amorphous Si3N4 with 4.3 NH2 and 4.3 NH per nm², reaction N-H* + InMe3 → N-InMe2* + CH4 (first ligand exchange), 1.16 nm² cell by r2SCAN+rVV10 (remark: its edge-sharing tetrahedra may be unusually reactive; one patch of a glass that a learned potential made) => ΔZPVE from isolated reactants to isolated products 0.01 eV